When Fe3Sb (space group P63/mmc) (double counting: fixed, kelvin: 600) is calculated with r2SCAN+DMFT at 600 K with a fixed double counting, paramagnetic, the band gap of the paramagnetic state from DMFT is 0.0 eV, the largest screened local moment along one axis from paramagnetic DMFT is 1.84 μ_B and the maximum DMFT instantaneous local moment √⟨m_z²⟩ is 2.36 μ_B. When MgGeO3 (space group C2/m) is calculated with DFT (r2SCAN), the rigidity modulus is 77 GPa and the Young's modulus is 195 GPa. When Ti2CuSn (space group P63/mmc) is calculated with DFT (r2SCAN), the formation energy is -0.2 eV/atom. We ran r2SCAN+rVV10 on Fe2Au5As3 (space group Pm, no. 6) and found that its density ρ is 13.38 g/cm3, its energy above the lowest-energy combination of other phases is 89 meV/atom, its atomisation energy per atom is 3.80 eV/atom and its density of states at the Fermi level is 0.29 per eV per atom. We ran r2SCAN+DMFT at 600 K with J = 0.45 eV and a fixed double counting, paramagnetic on Li2CoN (space group P-3m1) (j: 0.45, double counting: fixed, bands: r2scan, kelvin: 600) and found that its band gap of the paramagnetic state from DMFT is 0.0 eV, its largest screened local moment along one axis from paramagnetic DMFT is 0.60 μ_B and its maximum DMFT instantaneous local moment √⟨m_z²⟩ is 1.44 μ_B. We ran DFT (r2SCAN) on Al5RuO9 (space group P321, no. 150) and found that its compression modulus is 256 GPa. We ran r2SCAN+U on SrMn(CO3)2 (space group R-3, no. 148) and found that its formation energy is -2.2 eV/atom. We ran DFT (r2SCAN) on Nb7C2 (space group Pmn21, no. 31) and found that its mean atomic volume is 15 Å3/atom. We ran DFT (r2SCAN) on SrYSnSb3 (space group P-3m1, no. 164) and found that its net magnetic moment μ is 0.0 μ_B/atom. When LaCoC (space group P4/mmm, no. 123) (double counting: fixed, bands: pbesol, kelvin: 600) is calculated with PBEsol+DMFT at 600 K with a fixed double counting, paramagnetic, the band gap of the paramagnetic state from DMFT is 0.0 eV, the DMFT mass enhancement is 2.57, the Sommerfeld coefficient γ per formula unit from DMFT is 28.9 mJ/(mol K²), the largest screened local moment along one axis from paramagnetic DMFT is 0.74 μ_B and the maximum DMFT instantaneous local moment √⟨m_z²⟩ is 1.57 μ_B. When FeSc2TaS6 (space group Cmc21, no. 36) is calculated with r2SCAN+rVV10, the maximum local magnetic moment is 3.15 μ_B, the saturation magnetisation μ_0M_s is 0.00 T and the magnetic energy difference ΔE = E_other − E_FM (lowest-energy other order) is -10 meV per magnetic atom. We ran DFT (r2SCAN) on Ca6ZrO8 (space group Fm-3m, no. 225) (non-spin-polarized) and found that its density ρ is 3.51 g/cm3 and its atomisation energy per atom is 6.06 eV/atom. When Nb3B (space group Cmcm, no. 63) is calculated with DFT (r2SCAN), the density ρ is 7.98 g/cm3, the atomisation energy per atom is 6.66 eV/atom and the density of states at the Fermi level is 0.733 per eV per atom. We ran r2SCAN+U on NiGaF5 (space group P21/c, no. 14) and found that its formation energy is -2.6 eV/atom. We ran r2SCAN+rVV10 on GaSn3As5 (space group P3m1, no. 156) and found that its density ρ is 6.36 g/cm3, its energy above the lowest-energy combination of other phases is 21 meV/atom, its atomisation energy per atom is 3.33 eV/atom and its density of states at the Fermi level is 0.23 per eV per atom. When NbPSe (space group Immm, no. 71) is calculated with r2SCAN+rVV10, the density ρ is 6.44 g/cm3, the atomisation energy per atom is 5.20 eV/atom and the density of states at the Fermi level is 0.356 per eV per atom.